IrPdCuGa (space group #216), substitutional Sn impurity at the Ga site (Sn_Ga), 1 in 8 by LDA => DOS near E_F (about ±0.4 eV) 0.381 states/eV per atom